DFT results

| compound | case | method | remark | result |
|---|---|---|---|---|
| a-InGaZnO4 | Ga atom (bonded to 4 O; 3.48 Å from the defect) at an O vacancy (charge +2; the missing O was bonded to 1 In, 2 Ga and 1 Zn; nearest metals Ga at 2.2 Å, Ga at 2.2 Å, In at 2.3 Å, Zn at 2.7 Å and In at 3.3 Å) | DFT (r2SCAN) | such values missed their lab check; a learned potential made the glass; the sign means little, as η is near 1 | quadrupole interaction constant C_Q of the ⁷¹Ga nucleus 14.2 MHz; electric-field-gradient (EFG) asymmetry η 0.91 |
| amorphous oxide with a metal composition of In:Ga:Zn = 1:3:2 | Ga atom (bonded to 5 O; to 4 O without the defect; 3.84 Å from the defect) at an O vacancy holding one H (charge -1; as H on metal; the missing O was bonded to 1 In, 1 Ga and 1 Zn; nearest metals Zn at 1.8 Å, In at 2.3 Å, Ga at 2.8 Å, Zn at 3.2 Å and Ga at 3.5 Å) | HSE06 on r2SCAN geometries | such values missed their lab check; a learned potential made the glass; metals trap two of the electrons, and in HSE06 such forms are almost never as stable as charge +1; includes a lasting rearrangement of the glass | quadrupole interaction constant C_Q of the ⁷¹Ga nucleus -15.7 MHz |